Computed values

Within r²SCAN with HSE06's edges, hexagonal La2O3 (partner: Al(001)) is found to have a Schottky barrier for electrons against Al(001) by r2SCAN with HSE06's edges of 1.45 eV and a Schottky barrier for holes against Al(001) by r2SCAN with HSE06's edges of 3.84 eV.